DFT results

- suspended 6-cation-layer-thick TiO<sub>2</sub> membrane cut parallel to the (001) plane of anatase (I41/amd), at -2% biaxial strain, bare: LDA on r2SCAN+rVV10 geometries (remark: not checked against measurements; these methods wrongly put other TiO2 phases below rutile) energy relative to the bulk rutile (P42/mnm) phase without strain 325.3 meV per cation, energy of the equally strained crystal that it was cut from relative to the bulk rutile (P42/mnm) phase without strain -33.1 meV per cation